Calculated properties

When Ti_Sc at the Σ5 (210)[001] STGB in L1₂ Al3Sc (areal solute density 1/1.12 nm⁻²) is calculated with DFT (PBEsol) (remark: not checked against measurements), the change in Griffith work of interfacial separation per solute atom (Rice-Wang, negative if embrittling), solute at the energetically preferred site on either fracture surface is -0.09 eV.